First-principles data

| Compound | Symmetry | Method | Result |
|---|---|---|---|
| NbNiSi | F-43m | r²SCAN | volume per atom 15 Å³/atom |
| CuLuNI | P3m1, no. 156 | GGA-PBE | calculated minimum direct band gap 1.288 eV |